Computed values

Task: estimate the transition-state theory with Eckart tunneling on r2SCAN-D4//ωB97X-D3(BJ) result for the gas-phase silylation Sn(N(CH3)2)4 + SiH4 → Sn(N(CH3)2)3(SiH3) + HN(CH3)2 (remark: not checked against measurements).
Answer: log10 of the rate constant in cm³ molecule⁻¹ s⁻¹ (100 °C, high-pressure limit) -26.5, log10 of the rate constant in cm³ molecule⁻¹ s⁻¹ (200 °C, high-pressure limit) -23.5, log10 of the rate constant in cm³ molecule⁻¹ s⁻¹ (300 °C, high-pressure limit) -21.4 and log10 of the rate constant in cm³ molecule⁻¹ s⁻¹ (400 °C, high-pressure limit) -20.0